tetragonal FeIr₅W₄ (space group P4/mmm)
functional: DFT (r2SCAN)
elastic constant (C11): 673 GPa
elastic constant (C12): 106 GPa
elastic constant (C13): 230 GPa
elastic constant (C33): 544 GPa
elastic constant (C44): 227 GPa
elastic constant (C66): 107 GPa

orthorhombic Bi₂Se₂Te (space group Immm)
functional: r2SCAN+rVV10
elastic constant (C44): 5.4 GPa
elastic constant (C55): 27.4 GPa
elastic constant (C66): 16.9 GPa

monoclinic GaSbTe₂Y₄ (space group P2/m)
functional: r2SCAN+rVV10
elastic constant (C46): 20.3 GPa

hexagonal Laves phase Ir₂Mg
functional: DFT (r2SCAN)
elastic constant (C11): 347 GPa
elastic constant (C12): 173 GPa
elastic constant (C13): 141 GPa
elastic constant (C33): 350 GPa
elastic constant (C44): 35.9 GPa

GdNi2O4 (space group C2/c)
functional: r2SCAN+U
elastic constant (C46): 9.0 GPa

MnAu2(CN)8·8H2O (space group P-1)
functional: r2SCAN+rVV10
elastic constant (C11): 19.5 GPa
elastic constant (C12): 11.6 GPa
elastic constant (C13): 15.5 GPa
elastic constant (C22): 23.4 GPa
elastic constant (C23): 16.6 GPa
elastic constant (C33): 66.9 GPa

orthorhombic As₂HfS₂Zr (space group Imm2)
functional: DFT (r2SCAN)
elastic constant (C11): 183 GPa
elastic constant (C12): 38.7 GPa
elastic constant (C13): 70.1 GPa
elastic constant (C22): 305 GPa
elastic constant (C23): 51.3 GPa
elastic constant (C33): 196 GPa

monoclinic Mg₂O₈Rh₃ (space group C2/m)
functional: DFT (r2SCAN)
elastic constant (C44): 58.8 GPa
elastic constant (C55): 46.4 GPa
elastic constant (C66): 34.2 GPa
elastic constant (C15): 24.1 GPa
elastic constant (C25): -14.2 GPa
elastic constant (C35): -1.3 GPa

tetragonal Ge₃MgRh₄Sr₂ (space group P4̄m2)
functional: DFT (r2SCAN)
elastic constant (C11): 165 GPa
elastic constant (C12): 73.1 GPa
elastic constant (C13): 90.1 GPa
elastic constant (C33): 147 GPa
elastic constant (C44): 48.0 GPa
elastic constant (C66): 57.2 GPa

rhombohedral CrMnTe₃ (space group R3̄)
functional: r2SCAN+rVV10
elastic constant (C15): -2.0 GPa

cubic MgNiRhZr (space group F4̄3m)
functional: DFT (r2SCAN)
elastic constant (C11): 152 GPa
elastic constant (C12): 140 GPa
elastic constant (C44): 68.1 GPa

NaCl-type HoS
functional: DFT (r2SCAN)
elastic constant (C11): 266 GPa
elastic constant (C12): 29.0 GPa
elastic constant (C44): 25.4 GPa

Rb2PdSe2 (space group Immm)
functional: r2SCAN+rVV10
elastic constant (C44): 15.8 GPa
elastic constant (C55): 5.0 GPa
elastic constant (C66): 26.3 GPa

triclinic C₃₂H₃₂N₂O₂ (space group P1̄)
functional: r2SCAN+rVV10
elastic constant (C11): 13.2 GPa
elastic constant (C12): 14.2 GPa
elastic constant (C13): 8.6 GPa
elastic constant (C22): 52.6 GPa
elastic constant (C23): 15.5 GPa
elastic constant (C33): 20.3 GPa

tetragonal MnSc₂Zn (space group P4/mmm)
functional: DFT (r2SCAN)
elastic constant (C11): 105 GPa
elastic constant (C12): 42.5 GPa
elastic constant (C13): 63.2 GPa
elastic constant (C33): 93.7 GPa
elastic constant (C44): 61.3 GPa
elastic constant (C66): 58.2 GPa

tetragonal AuBa₂Ga₄Pd₃ (space group P4̄m2)
functional: DFT (r2SCAN)
elastic constant (C11): 105 GPa
elastic constant (C12): 50.8 GPa
elastic constant (C13): 65.7 GPa
elastic constant (C33): 90.6 GPa
elastic constant (C44): 25.5 GPa
elastic constant (C66): 3.3 GPa